DFT results

r²SCAN gives NbRh on AlN(10-10) an interfacial energy γ of 1.90 J/m².
r²SCAN gives LaSe on 3C-SiC(001) an interfacial energy γ of 1.67 J/m².
r²SCAN predicts that a HfOs contact on ZnO (000-1) has an interfacial energy γ of -0.70 J/m².
r²SCAN gives Ni2Ga3 on Si(001) an interfacial energy γ of 0.88 J/m².
r²SCAN predicts that a RhTe contact on Si (001) has an interfacial energy γ of -0.25 J/m².
r²SCAN gives Pt5Ga3 on AlGaN2(000-1) an interfacial energy γ of 1.50 J/m².
r²SCAN predicts that ScB2 on β-Ga2O3(100) has an interfacial energy γ of -4.89 J/m².
r²SCAN gives an Y<sub>3</sub>Si<sub>5</sub> contact on Cd<sub>2</sub>SeTe (001) an interfacial energy γ of -0.34 J/m².